Calculated properties

## clean Si0.5Ge0.5(100)-p(2×2) surface with buckled dimers, recoil ejection of Ge from the surface, kick 25° from the outward normal at a random open azimuth to the Ge atom, which has 2 Ge-Ge and 1 Ge-Si bonds to the surface and is outermost, 1.22 nm² cell at 0 K
r²SCAN results
remark: on a coarse k-mesh that may miss the band edges
computed band-gap energy of the slab before the impulse is applied: 0.58 eV